First-principles data

* AgCu2TaS4 (#111): DD-r²SCANH with spin-orbit coupling DD-r²SCANH direct–fundamental gap difference E_g,dir − E_g 0.57 eV